PBEsol on HSE06 geometries gives P$_{\mathrm{Si}}$ in sinoite (Si$_{2}$N$_{2}$O) (charge 0, spin 1/2, about C1 symmetry, nucleus: P with 1 O at 1.69 Å and 3 N at 1.70 to 1.81 Å, part of the defect and with the most spin) (remark: this charge is never the stable one; the isotropic part lacks core polarization; in a test radical the isotropic part was over 25% off the all-electron value) an isotropic ³¹P hyperfine coupling a of 3117 MHz and an axial ³¹P hyperfine coupling b (A∥ = a + 2b) of 105 MHz.
HSE06 (partly with r2SCAN force constants) + T-matrix and Boltzmann transport gives F$_{\mathrm{P}}$ in InP (neutral, F relaxed off the site, like an interstitial beside a vacancy) (remark: the same calculation in r2SCAN missed its lab check; rough, as an atom is too loosely held to be harmonic) a lattice thermal conductivity at 300 K (1e17 defects/cm³) of 70.3 W/(m K), a lattice thermal conductivity at 300 K (1e18 defects/cm³) of 61.6 W/(m K), a lattice thermal conductivity at 300 K (1e19 defects/cm³) of 38.2 W/(m K) and a lattice thermal conductivity at 300 K (1e20 defects/cm³) of 17.0 W/(m K).
TASK predicts that a Si vacancy near the interface of SiO2 on the polar faces of 4H-SiC (model 4) (3.8 Å into the 4H-SiC from interface 2, the C face, (000-1), of 4H-SiC against SiO2, at a site bonded to 4 C) (remark: one site in one model; a metastable level in HSE06; the defect moves or rebonds away from this site; the same calculation in HSE06 missed its lab check) has a transition level above valence band of 4H-SiC (+1/-1) of 1.41 eV.
PBEsol + defect scattering theory predicts that Ir$_{\mathrm{i}}$ in IrAl$_{3}$ (space group P6$_{3}$/mmc) (remark: not checked against measurements; the lattice has imaginary phonons in one or more functionals; may not be converged with the cell's size; a host atom left its site as it relaxed; may depend on the cell's size) has a residual resistivity in the dilute limit (averaged over directions) of 71.3 μΩ cm per at.%.
transition-state theory on r2SCAN-D4//PBE0-D3(BJ) with Lindemann falloff gives the gas-phase reaction AlH2(CH3) → AlH(CH2) + H2 (remark: the same calculation in ωB97M-V missed its lab check on main-group rates; the saddle lies below the separated products) a log10 of the rate constant in s⁻¹ (300 °C, in 100 Pa of N2) of -12.2.
HSE06 gives a Si atom (bonded to 1 H at 1.70 Å and 4 Si at 2.34 to 2.51 Å; bonded to the added H; 9.1 Å into the Si from the interface) at interstitial H (charge -1; 8.1 Å into the Si from the interface) in a stack of Si(001)–Si$_{3}$N$_{4}$ interface (remark: one small model of the interface) an intrinsic-atomic-orbital (IAO) charge of Si (ground state) of 0.08 e.
binary-encounter-Bethe (BEB) theory on Hartree-Fock orbitals with an ωB97M-V threshold predicts that gaseous YH2(OH) (name: dihydrido(hydroxo)yttrium) (remark: not checked against measurements; Hartree-Fock's electronic state may differ from DFT's) has an electron-impact ionization rate coefficient (Maxwellian electrons, kT = 2 eV) of 4.4e-16 m³/s, an electron-impact ionization rate coefficient (Maxwellian electrons, kT = 3 eV) of 2.9e-15 m³/s, an electron-impact ionization rate coefficient (Maxwellian electrons, kT = 5 eV) of 1.6e-14 m³/s and an electron-impact ionization rate coefficient (Maxwellian electrons, kT = 10 eV) of 6.5e-14 m³/s.
HSE06 on r2SCAN+rVV10 geometries predicts that a 3-monolayer-thick MoS$_{2}$ film stacked AbA/BcB/CbC from bottom to top (sites lettered from the bottom, anions in capitals) (remark: not checked against measurements) has a valence band maximum relative to the vacuum above (at Γ) of -5.847 eV, a share of the valence band maximum on layer 1 from the bottom of 20 %, a share of the valence band maximum on layer 2 from the bottom of 59 %, a share of the valence band maximum on layer 3 from the bottom of 21 %, a conduction band minimum relative to the vacuum above (at K) of -4.267 eV and a share of the conduction band minimum on layer 1 from the bottom of 100 %.